DFT results

the gas-phase reaction WO2Br2 + NH3 → WO2Br(NH2) + HBr
functional: ωB97M-V//PBE0-D3(BJ)
remark: not checked against measurements
ΔH_298K for the reaction: 29.6 kJ mol⁻¹
free energy change ΔG for the reaction at 298 K, 1 bar: 29 kJ mol⁻¹
free energy change ΔG for the reaction at 500 K, 1 bar: 28 kJ mol⁻¹
free energy change ΔG for the reaction at 700 K, 1 bar: 26 kJ mol⁻¹

bare NiAl(110) surface, C atom (in CH3Zn; bonded to 3 H and Zn) of reacted ZnMe2 (split into CH3Zn (on Al and Ni) and CH3 (on Al and Ni)), coverage = 1.08/nm2
functional: r2SCAN+rVV10
remark: other products may be lower
bond length d(C-H): 1.09 angstrom
bond length d(C-Zn): 1.94 angstrom
height above the topmost non-hydrogen atom of the adsorbate-free surface: 3.8 angstrom

gas-phase reaction Zr(OMe)4(PMe3) → Zr(OMe)4 + PMe3
functional: a collision-limit estimate on r2SCAN-D4//PBE0-D3(BJ)
remark: not checked against measurements
upper limit of log10 k∞ (k∞ in s⁻¹) at 200 °C: 12.3

diffusion of subsurface O toward the Al-terminated Al<sub>3</sub>Ti(110) surface, absorbed O (up to 2.15 Å deep) to adsorbed, each in its lowest-energy site, 1.4 atoms/nm²
functional: BEEF-vdW on rescaled rev-vdW-DF2 geometries
remark: not checked against measurements
zero-point-exclusive overall barrier height: 0.30 eV